Computed values

1. α-cristobalite SiO2(101) with 4.9 single silanols per nm², reaction O-AlMeCl* + OH → O-AlCl(OH)* + Me (ligand's substitution by a radical; following O-H* + AlMe2Cl → O-AlMeCl* + CH4; the grafted Al is bonded to one O and one OH of the surface), 1.63 nm² cell: HSE06-D3(BJ)//r2SCAN+rVV10 (remark: not checked against measurements; the surface has already gained unpaired spins) adsorption energy prior to reaction, negative for binding -1.44 eV
2. Ge(111) with one H on each top Ge atom, etch step (*Ge)GeH2F + H(g) → *Ge• + GeH3F(g) (H• breaking the last Ge-Ge back bond), in-plane supercell area: 1.25 nm2: HSE06-D3(BJ)//r2SCAN+rVV10 (remark: not checked against measurements) pre-reaction adsorption energy, negative for a bound state -0.01 eV, net reaction energy including product desorption, relative to the separated reactants -0.82 eV, energy of the adsorbed products relative to the separated reactants, before desorption -1.12 eV, E_des of the gaseous product 0.30 eV